Computed values

* Zr₄Al₅B₃ (P-6m2): HSE12s (remark: doubtful: the cell and its end members may not have kept one structure) energy of mixing from ZrB2 and ZrAl2 in the P6/mmm structure 292.6 meV/atom